r2SCAN+rVV10//rev-vdW-DF2 gives the reaction Ni(CH3C(O)CHC(CH2)O)(acac)* → Ni(acac)* + CH3C(O)CHC(CH2)O* on Al-terminated NiAl(100) (acac: acetylacetonate) (remark: the same calculation in rev-vdW-DF2 missed its lab check; the barrier may be far too high, as the path may not begin at the reactant's lowest pose) an activation energy from the adsorbed reactant of 0.85 eV. optB88-vdW//rev-vdW-DF2 gives the reaction Rh(cod)(Cp)* → Rh(cyclo[CCHCHCHCH])(cod)* + H* on Rh(111) precovered with 7.6 O per nm² (1.57 nm² cell, cod: 1,5-cyclooctadiene) (remark: the same calculation in rev-vdW-DF2 missed its lab check on clean surfaces' barriers; the layer rearranges into a higher form than its reference, and a lower one may exist; the layer has a lower arrangement that the search missed; the search may have missed a lower arrangement of the layer) an activation energy from the adsorbed reactant of 0.64 eV. RPBE//rev-vdW-DF2 gives the reaction HI* → H* + I* on Ir(111) precovered with 1.9 (MeCp) per nm² (lateral cell area: 1.61 nm²) (remark: the saddle is mainly another motion than the bond's breaking; the reactant is unbound in this method, so this means little) an activation energy from the adsorbed reactant of 0.19 eV. rev-vdW-DF2 predicts that the reaction Ru(acac)2(CO)2* → Ru(acac)2(CO)* + CO* on Ru(10-11) (acac: acetylacetonate) (remark: this method missed its lab check) has an activation energy from the adsorbed reactant of 0.15 eV and a transition-state energy relative to the gas-phase reactant of -4.42 eV.